Q: What does DFT (r2SCAN) give for SnSiTe3 (P21/c)?
A: The ρ is 4.73 g/cm^3, the signed distance to the hull of all other phases (positive above) is 51 meV per atom and the atomization energy per atom is 3.08 eV per atom.